Computed values

Within DFT (r2SCAN), Ni3AgCoCuSn2 (Pm) (remark: doubtful) is found to have a formation energy referenced to the Pm phases of Ni3AgCu2Sn2 and Ni3AgCo2Sn2 of 24.58 meV atom⁻¹.